Compound  Symmetry  Case  Method  Semilocal ionisation energy [eV]  Semilocal electron affinity [eV]
MgPtO3 (magnesium platinum oxide)  No. 148  (11-20) surface plane  r²SCAN  7.06  4.55
Zn2AlO2N(100) surface  No. 36  -  r²SCAN  5.91  3.64